DFT results

When Ca₂RhAl (112̄0) (R3m) (8.4 Å thick film) is calculated with r2SCAN, the work function is 3.2 eV.
We ran optB88-vdW on CaIrO₃ (0001) (R3̄) (14.5 Å thick film) and found that its work function is 4.7 eV.
When RhCu₅ (100) (Cmmm) (3.7 Å thick film) is calculated with PBEsol, the work function is 4.9 eV.
When Ag₃Al₄ (0001) (R3̄m) (15.2 Å thick film) is calculated with PBEsol, the work function is 4.7 eV.
We ran LDA on PdPtGe (100) (I4̄m2) (6.0 Å thick film) (remark: doubtful: the k-mesh, or the interpolation on it, may be too coarse) and found that its work function is 4.9 eV.
When a (0001) film of Mg4PdAu2 (about 15 Å thick (on the ordered crystal's own axes), with Cd for the outermost Mg) is calculated with rev-vdW-DF2, the work function is 4.3 eV.
We ran HSE06 on a (001)-oriented slab of RhPt₃In (thickness ≈ 8 Å, indexed as {110} in the underlying tetragonal cell, Ga substituted for the outermost In) (remark: doubtful: this k-mesh is coarse for a metal) and found that its work function is 5.2 eV.
We ran r2SCAN on a 2D sheet of NbGeTe₄ (Cmc2₁) (2-layer-thick film) and found that its work function is 4.6 eV.